Calculated properties

[harmonic transition-state theory on RPBE//rev-vdW-DF2] dissociation of adsorbed Zn(C2H5)2 into adsorbed Zn(C2H5) and C2H5 on Mo(110) with 2.3 cyclopentadienyl (Cp) per nm² already adsorbed, periodic surface cell of 1.75 square nanometres (remark: no saddle was found on the path; may be too fast, as any rise to the separated fragments isn't counted; the reactant is unbound in this method, so this means little): log10 of the forward rate constant in s⁻¹ at 200 °C = 11.8, log10 of the forward rate constant in s⁻¹ at 300 °C = 12.1, log10 of the forward rate constant in s⁻¹ at 400 °C = 12.4
[harmonic transition-state theory on r²SCAN+rVV10//rev-vdW-DF2] reaction Rh(cod)(Cp)* → Rh(cod)* + (Cp)* on Rh(211) precovered with 7.3 CO per nm², 1.78 nm² cell, cod: 1,5-cyclooctadiene (remark: the same calculation in rev-vdW-DF2 missed its lab check on clean surfaces' barriers; an adsorbate's ring lies on the surface, and has nearly left its metal; the slab's lower magnetic state isn't used; may be too fast, as any rise to the separated fragments isn't counted): log10 of the forward rate constant in s⁻¹ at 200 °C = 11.4, log10 of the forward rate constant in s⁻¹ at 300 °C = 11.6, log10 of the forward rate constant in s⁻¹ at 400 °C = 11.7